DFT results

Within r2SCAN+rVV10, the (011) facet of orthorhombic CMgN2 (space group Pnma) is found to have an ionisation energy of 6.0 eV.